First-principles data

crystal & space group & method & volume [Å³/atom] \\
\hline
Ti₂ZrHfP₂ & I4mm & r²SCAN & 16.2 \\